Calculated properties

C2 on Rh(100)
functional: rev-vdW-DF2
shortest adsorbate-to-substrate C–Rh bond distance: 1.88 Å
d_C–C of the adsorbed species: 1.33 Å